Calculated properties

In3SbTe2 (space group I4/mmm) / r2SCAN+rVV10 / K_0 54 GPa
NiTi4C2(001) slab (space group Cmcm), spin-restricted / r²SCAN / specific surface energy 2.44 J m-2
Mg3Zr5 (space group Pmm2) / r²SCAN / mass per unit volume 4.79 g/cm^3 / energy above the convex hull of competing phases 53 meV atom⁻¹ / cohesive energy of the solid 4.16 eV atom⁻¹ / electronic density of states at the Fermi level N(E_F) 0.77 per eV per atom
Zr3Ba4O10 (space group I4/mmm) / r2SCAN, Reuss's bound at 300 K / bulk modulus in the Reuss approximation at room temperature from the r2SCAN meta-GGA 132.4 GPa
Si3As4 (space group I-42m) / r2SCAN+rVV10 / calculated minimum direct energy gap 0.82 eV
Zn2MgN2 (space group P-3m1) / r²SCAN (remark: without LO-TO splitting) / ω_max(Γ) 449 cm^-1
β-Ga2O3 (space group C2/m) / r2SCANh / ε_s 10.6; vs experiment: static permittivity = 9.8
Sc4Sb3Se(010) slab (space group Cmmm) / r²SCAN / specific surface energy 0.56 J m-2
Ni3RhGa4 (space group P4/mmm) / r²SCAN / formation energy -0.43 eV atom⁻¹
Be2Co(010) slab (space group Cmcm), spin-restricted / r²SCAN / specific surface energy 2.70 J m-2
tetragonal garnet calcium metagermanate / HSE06 / calculated minimum direct energy gap 4.69 eV / mass per unit volume 4.39 g/cm^3 / energy above the convex hull of competing phases 12 meV atom⁻¹; vs experiment: density = 4.44 g/cm³ (garnet)
Ta2Se3 (space group P21/m) / r2SCAN+rVV10 / mass per unit volume 9.98 g/cm^3 / energy above the convex hull of competing phases 7 meV atom⁻¹ / cohesive energy of the solid 5.83 eV atom⁻¹ / electronic density of states at the Fermi level N(E_F) 0.38 per eV per atom; vs experiment: density = 10.04 g/cm³ (Mo2S3 type, X-ray density, X-ray diffraction)
Na3FeO3 (space group P21/c) / r²SCAN / K_0 67 GPa
GaSbS4 (space group P2/m) / r2SCAN+rVV10 / V/N 21.4 Å³/atom
Cr2Cu5O10 (space group P-1) / r2SCAN+U / Λ_50 (r2SCAN+U phonon BTE, 300 K) 31.0 nm / four-phonon contribution to the total scattering rate of heat-carrying phonons at room temperature (BTE, r2SCAN+U) 19.0 %
KBaPSe4 (space group Pnma), (011) surface / r2SCAN+rVV10 / ionization potential (IP) 4.72 eV
Ni4UP2 (space group P42/mnm) / r²SCAN / K_0 187 GPa
PdMgF6 (space group R-3) / Boltzmann equation in r2SCAN / Wigner coherence term as a fraction of the total lattice thermal conductivity at room temperature (r2SCAN, Boltzmann transport) 3.05 % / ratio of κ_L in the most conductive direction to that in the least conductive at room temperature (Boltzmann transport, r²SCAN) 1.44 / 300 K lattice thermal conductivity (LTC) in the lowest-κ direction from r2SCAN Boltzmann transport calculations 9.02 W/(m K) / ⟨Γ/ω⟩ (phonon BTE, r2SCAN, 300 K) 1.82 % / average κ_L (r2SCAN, 300 K) 10.33 W/(m K)
normal spinel cobalt gallate, temperature: 300 / Boltzmann equation in PBEsol / mean frequency-normalised phonon broadening at room temperature from Boltzmann transport with the PBEsol functional 1.64 % / relative contribution of phonon coherences to the lattice thermal conductivity at room temperature (BTE, PBEsol) 2.94 %
Mo4Ta3Ti2 (space group I4/mmm), spin-orbit: if heavy / the bands' velocities (r2SCAN, with PBEsol's spin-orbit correction) / plasma energy ħω_p (r2SCAN) 5.92 eV
Li2RbP (space group Pmmn) / the Bethe-Salpeter equation for an X-ray absorption spectrum (on r2SCAN's bands) / BSE absorption cross-section at the first P K-edge peak 0.18 Mb
melilite-type Be2LiNa2F7 / r2SCAN+rVV10 / formation energy -3.33 eV atom⁻¹
BaBe2B2O6 (space group Fddd) / r²SCAN / formation energy -2.95 eV atom⁻¹
Ag3Cs3P2 (space group R-3m) / a thermal average over PBEsol's bands (fitted to HSE06's, with spin-orbit coupling) / conductivity effective mass of holes from the HSE06 band structure 1.459 m₀
V3Nb2Si4(100) slab (space group P21/c) / r²SCAN / work function φ 4.75 eV
Sn2ZnCdSb4 (space group I-4) / r2SCAN+rVV10 / V/N 32.7 Å³/atom
Pt6TbCa (space group P4/mmm) / r²SCAN / shear modulus 68 GPa / Young modulus 181 GPa
Mg3NiO4 (space group Pm-3m) / r2SCAN+U / formation energy -2.61 eV atom⁻¹
ZrHSe (space group Cm) / r2SCAN+rVV10 / K_0 111 GPa
Sc2Si2O7 (space group P21/c) / r2SCAN+rVV10 / formation energy -3.49 eV atom⁻¹
spinel manganese gallate / r2SCAN, with HSE06's ε∞ / highest zone-centre phonon wavenumber with the longitudinal-optical (LO) correction 700 cm^-1
aluminum monotelluride(0001) slab (space group R3m) / r2SCAN+rVV10 / specific surface energy 0.12 J m-2